DFT results

Compound & Symmetry & Case & Functional & Result \\
\hline
rhombohedral Ta$_2$Al$_4$C$_5$ & R-3m & - & DFT-r2SCAN & V/N 11.2 Å^3/atom \\
BaCuScS3 & Cmcm & - & DFT-r2SCAN & D$_{calc}$ 4.43 g/cm³; energy above the convex hull of competing phases -67 meV per atom; E$_{coh}$ 5.03 eV per atom \\
hexagonal perovskite Ba$_3$MgIr$_2$O$_9$ & - & - & DFT-r2SCAN & inverse absorption coefficient α⁻¹ at 30.4 nm from time-dependent density functional theory 17.9 nm; inverse absorption coefficient α⁻¹ at 58.4 nm from time-dependent density functional theory 4.5 nm; R(30.4 nm) from TDDFT 1.64 %; R(58.4 nm) from TDDFT 18.1 % \\
orthorhombic MgZn$_2$S$_3$ & Cmc2$_1$ & gap: G0W0, wavelength: 589, thickness: 500 & G0W0 from r2SCAN & calculated target G0W0 bandgap for the scissors-shifted spectrum 4.38 eV \\
cubic Ca$_3$InN & Pm-3m & - & DFT-r2SCAN & bulk elastic modulus 53 GPa \\
orthorhombic Er$_2$Pd$_3$Ga$_5$ & Cmc2$_1$ & - & DFT-r2SCAN & r2SCAN superconducting gap anisotropy on the Fermi surface 36 %; r2SCAN superconducting coherence length in the clean limit 441 nm; defect-free London length λ$_L$ with the r2SCAN functional 63 nm; electron–phonon coupling constant times mean square phonon energy in r2SCAN 83 meV²; r2SCAN logarithmically averaged phonon energy ħω_log 9.1 meV \\
(210) spinel HgIn$_2$S$_4$ surface & - & - & DFT-r2SCAN & surface formation energy 0.49 J/m² \\
AgZn2InTe4 & I-42m & temperature: 300 & Boltzmann equation in PBEsol & average phonon thermal conductivity at room temperature from Boltzmann transport with the PBEsol functional 4.38 W/m·K; lattice thermal conductivity along the least conductive direction at room temperature (BTE, PBEsol) 4.20 W/m·K; PBEsol-BTE phonon thermal conductivity anisotropy factor (maximum/minimum) at room temperature 1.07; mean relative phonon linewidth at room temperature (BTE, PBEsol) 1.79 %; relative contribution of phonon coherences to the lattice thermal conductivity at room temperature (BTE, PBEsol) 1.92 % \\